Simulation summary

Calculations on IFCl2 (space group P-1) with PET-MAD-S 1.6+D3(BJ) (machine-learned potential) yield an E_form of -0.8 eV/atom.